{"formula": "pristine TiN(100)", "case": "MoCl5 adsorbed on a full inhibitor layer of ethanethiol (bound by EtSH → C2H5S* + ½ H2; 5.0 per nm²), 1.78 nm² supercell, gas pressure 10 Pa", "xc": "transition-state theory on r2SCAN+rVV10", "remark": "not checked against measurements; its electronic state is in doubt; the adsorbed precursor is ionized, so this holds only at about one per cell; with estimated vibrations", "log10 of the equilibrium fractional coverage by the intact molecule, ignoring reactions (400 °C)": -6.2}
{"formula": "clean W(110)", "case": "HfCl4 adsorbed on a full inhibitor layer of imidazole (bound by imidazole → C3H3N2* + ½ H2; 6.1 per nm²), less one molecule per cell,, 1.48 nm² supercell, gas pressure 10 Pa", "xc": "transition-state theory on optB88-vdW//r2SCAN+rVV10", "remark": "not checked against measurements; the inhibitors move aside, over an unknown barrier; with estimated vibrations", "log10 of the equilibrium fractional coverage by the intact molecule, ignoring reactions (250 °C)": -2.5}
{"formula": "(101) surface of α-cristobalite SiO2 with 4.9 single Si-OH groups per nm²", "case": "tricarbonyl(trimethylenemethane)ruthenium adsorbed on a full inhibitor layer of (dimethylamino)trimethylsilane (bound by SiMe3(NMe2) + H* → SiC3H9* + C2H7N; 2.5 per nm²), less one molecule per cell,, 1.63 nm² supercell, gas pressure 10 Pa", "xc": "transition-state theory on HSE06-D3(BJ)//r2SCAN+rVV10", "remark": "not checked against measurements; with estimated vibrations", "log10 of the equilibrium fractional coverage by the intact molecule, ignoring reactions (250 °C)": -7.0}
{"formula": "clean Ru(0001)", "case": "HfCl4 adsorbed on a full inhibitor layer of 1-octanethiol (bound by OctSH → C8H17S* + ½ H2; 5.7 per nm²), less one molecule per cell,, 1.57 nm² supercell, gas pressure 10 Pa", "xc": "transition-state theory on rev-vdW-DF2//r2SCAN+rVV10", "remark": "not checked against measurements; it binds more strongly between the inhibitors; rates may be too high at low temperature; the reference layer relaxed to a lower form; with estimated vibrations", "log10 of the equilibrium fractional coverage by the intact molecule, ignoring reactions (250 °C)": -10.5}
{"formula": "F-terminated amorphous HfO2 (6.7 F nm⁻²)", "case": "(cyclopentadienyl)tris(dimethylamido)hafnium adsorbed, 1.19 nm² supercell, gas pressure 10 Pa", "xc": "transition-state theory on optB88-vdW//r2SCAN+rVV10", "remark": "not checked against measurements; one patch of a glass that a learned potential made; the slab has a lower form", "log10 of the equilibrium fractional coverage by the intact molecule, ignoring reactions (250 °C)": -0.1}
{"formula": "clean Cu(110)", "case": "MoCl5 adsorbed on a full inhibitor layer of (dimethylamino)trimethylsilane (bound by SiMe3(NMe2) → SiC5H14N* + ½ H2; 1.9 per nm²), less one molecule per cell,, 1.08 nm² supercell, gas pressure 10 Pa", "xc": "transition-state theory on optB88-vdW//r2SCAN+rVV10", "remark": "not checked against measurements; the inhibitors move aside, over an unknown barrier; with estimated vibrations", "log10 of the equilibrium fractional coverage by the intact molecule, ignoring reactions (400 °C)": 0.0}